Computed values

r2SCAN+rVV10 run on Ti2TaSn [#131] finished: average DOS within approximately ±0.4 eV of the Fermi level = 1.322 states/eV per atom
DFT (PBEsol) run on AlB2-type yttrium diboride, chromium-for-yttrium substitution (CrY), sublattice concentration 1/8 finished: average DOS within approximately ±0.4 eV of the Fermi level = 0.301 states/eV per atom, spin polarization near the Fermi level = -5.66 %, net μ_spin per cell = 0.811 Bohr magnetons, largest local spin magnetic moment μ_spin = 1.091 Bohr magnetons
HSE06 hybrid DFT run on Ti3Cu3O [#227], aluminum-for-copper substitution (AlCu) (12-fold site), sublattice concentration 1/12 (remark: doubtful: the average over energy may be far from the value at the Fermi level itself, and can even change the other way) finished: average DOS within approximately ±0.4 eV of the Fermi level = 0.594 states/eV per atom
HSE06 hybrid DFT run on AlB2-type TaB2 [P6/mmm], O substituting for B, 1 in 16 finished: average DOS within approximately ±0.4 eV of the Fermi level = 0.216 states/eV per atom
AM05 run on Nb4NiAs [#124], neutral vacancy on the arsenic sublattice (VAs), 24-atom supercell finished: average DOS within approximately ±0.4 eV of the Fermi level = 1.040 states/eV per atom
HSE12 run on CaPtAl [#57], neutral platinum-on-aluminum antisite (PtAl), 24-atom supercell finished: average DOS within approximately ±0.4 eV of the Fermi level = 0.316 states/eV per atom
HSE06 hybrid DFT run on Mg4LaGa3 [#123] finished: average DOS within approximately ±0.4 eV of the Fermi level = 0.279 states/eV per atom
HSE06 hybrid DFT run on Zr2WMoC4 [#10] finished: average DOS within approximately ±0.4 eV of the Fermi level = 0.243 states/eV per atom